[r²SCAN] Co substituting for Ti at the (131) twin boundary in C54 TiSi2, substituting for Ti 0.4 Å from the boundary plane, one solute atom per 0.73 nm², with a the shortest axis and c the longest (remark: not checked against measurements): E_seg vs. substitutional solute in bulk TiSi2 (E_seg < 0: segregation favored) = 0.02 eV
[r²SCAN] C54 TiSi2(001)/bcc Ta(110) coincidence interface with W at a substitutional Ti site, substituting on the most compressed Ti site, one solute atom per 1.18 nm², matched at 6:15 surface cells, rotated by 10.7°, Ta strained by 1.6% and 0.2%, with a the shortest axis and c the longest (remark: not checked against measurements; an idealized interface, with no sites tried inside the Ta): E_seg vs. substitutional solute in bulk TiSi2 (E_seg < 0: segregation favored) = 0.08 eV
[GGA-PBEsol] Ru substituting for Ti at the coherent interface of C54 TiSi2(001) with O-terminated α-quartz SiO2(0001), one solute atom per 0.59 nm², matched at 1:1 surface cells, rotated by 0.1°, SiO2 strained by -2.9% and -3.4%, with a the shortest axis and c the longest (remark: not checked against measurements; an idealized interface, with no sites tried inside the SiO2): min E_seg vs. substitutional solute in bulk TiSi2 (E_seg < 0: segregation favored) = -0.27 eV
[r2SCAN+rVV10] Ru substituting for Ti at the coincidence interface of C54 TiSi2(001) with two sheets of graphene, substituting for Ti 3.7 Å from the interface plane, one solute atom per 0.59 nm², matched at 1:4 surface cells, rotated by 0.1°, graphene strained by -2.8% and -3.4%, with a the shortest axis and c the longest (remark: not checked against measurements; an idealized interface, with no sites tried inside the graphene): E_seg vs. substitutional solute in bulk TiSi2 (E_seg < 0: segregation favored) = 0.58 eV
[r²SCAN] Ti_Si at the coincidence-site interface between C54 TiSi2(001) and TiN(111) terminated by N, one antisite atom per 1.38 nm², matched at 7:19 surface cells, rotated by 4.2°, TiN strained by -3.1% and -3.6%, with a the shortest axis and c the longest (remark: not checked against measurements; an idealized interface, with no sites tried inside the TiN): min E_seg vs. substitutional solute in bulk TiSi2 (E_seg < 0: segregation favored) = -3.57 eV